DFT results

Calculations on a sheet of Ti2Sn2SSe7 (Cm) (1 layer) with r2SCAN meta-GGA yield a density of states within about 0.2 eV of the Fermi level of 0.169 states/eV per atom.

Calculations on trigonal Sc3Sb2S (#164) with v2-sregTM yield a density of states within about 0.2 eV of the Fermi level of 0.347 states/eV per atom.

Calculations on a (001) thin film of MoRu6 (~12 Å slab cut parallel to {210} of the cubic parent structure, with Fe occupying the outermost Ru sites) with DFT-LDA yield a density of states within about 0.2 eV of the Fermi level of 1.165 states/eV per atom, a spin polarisation near the Fermi level of -11.85 % and a largest spin moment on one atom of 2.279 μB.

Calculations on a (100) film of LaPtAuAl2 (about 9 Å thick (on the ordered crystal's own axes), with Ga for the outermost Al) with r2SCAN meta-GGA yield a density of states within about 0.2 eV of the Fermi level of 0.594 states/eV per atom.

Calculations on the (100) facet of CrB-type VB (#63) (6.0 Å slab) with DFT-LDA yield a density of states within about 0.2 eV of the Fermi level of 0.823 states/eV per atom.

With GGA-PBEsol, we obtain for LaPd6Te2 (I4mm) a density of states within about 0.2 eV of the Fermi level of 0.507 states/eV per atom, a shear modulus (Hill average) of 24.65 GPa, a Young's modulus (Hill average) of 68.51 GPa, an elastic constant C11 of 132.6 GPa, an elastic constant C12 of 88.69 GPa and an elastic constant C13 of 85.15 GPa.

Calculations on Ir3Co4 (R-3m) with r2SCAN meta-GGA yield a density of states within about 0.2 eV of the Fermi level of 1.017 states/eV per atom, a spin polarisation near the Fermi level of -43.67 % and a largest spin moment on one atom of 2.077 μB.

Calculations on the (110) facet of monoclinic Ni5As (#12) (8.1 Å slab) with r2SCAN meta-GGA yield a density of states within about 0.2 eV of the Fermi level of 1.440 states/eV per atom.

With r2SCAN meta-GGA, we obtain for the (100) surface of V5Al3 (I-4m2) (7.4 Å film) a density of states within about 0.2 eV of the Fermi level of 0.880 states/eV per atom.

Calculations on the (001) surface of MgZrRh (Pnma) (8.2 Å film) with r2SCAN meta-GGA yield a density of states within about 0.2 eV of the Fermi level of 0.734 states/eV per atom.

Calculations on the (10-10) facet of hexagonal LaPtPdIn (#186) (8.0 Å slab) with HSE06 hybrid DFT yield a density of states within about 0.2 eV of the Fermi level of 0.475 states/eV per atom.

With HSE06+D3(BJ), we obtain for a nanosheet of monoclinic HfTaSe2Te2 (#10) (3-layer-thick film) a density of states within about 0.2 eV of the Fermi level of 0.371 states/eV per atom.

With rev-vdW-DF2, we obtain for a nanosheet of monoclinic Hf3TaS2Se6 (#10) (1-layer) (remark: doubtful) a density of states within about 0.2 eV of the Fermi level of 0.384 states/eV per atom.

With HSE06 hybrid DFT, we obtain for the (110) surface of MnCu2In (Fm-3m) (4.3 Å film) a density of states within about 0.2 eV of the Fermi level of 0.300 states/eV per atom, a spin polarisation near the Fermi level of -14.66 % and a largest spin moment on one atom of 4.514 μB.

Calculations on tetragonal Mg4SnSb (#123) with GGA-PBEsol yield a density of states within about 0.2 eV of the Fermi level of 0.427 states/eV per atom.

Calculations on orthorhombic LaAuAl (#44) with r2SCAN meta-GGA yield a density of states within about 0.2 eV of the Fermi level of 0.525 states/eV per atom.